DFT results

Calculations on Co(CO)2(NO) adsorbed on Co/Si-terminated CoSi2(110) with rev-vdW-DF2 yield a minimum adsorbate–surface Co–Si distance of 2.22 angstrom, a shortest bond from adsorbate Co to surface Co of 2.52 angstrom, a minimum adsorbate–surface C–Co distance of 1.83 angstrom, a Co–C bond length in the adsorbate of 2.04 angstrom, a C–O bond length in the adsorbate of 1.17 angstrom and a Co–N bond length in the adsorbate of 1.65 angstrom.

With rev-vdW-DF2, we obtain for Co(CO)(NO) on Co/Si-terminated CoSi(100) in the presence of preadsorbed silicon (15.4 × 10¹⁴ atoms/cm²) (surface cell area 1.17 nm²) (remark: the surface itself rearranges; the layer rearranges into a higher form than its reference, and a lower one may exist) a minimum adsorbate–surface Co–Si distance of 2.27 angstrom, a minimum adsorbate–surface N–Si distance of 1.79 angstrom, a minimum adsorbate–surface O–Si distance of 1.72 angstrom, a Co–C bond length in the adsorbate of 1.76 angstrom, a C–O bond length in the adsorbate of 1.16 angstrom and a Co–N bond length in the adsorbate of 1.82 angstrom.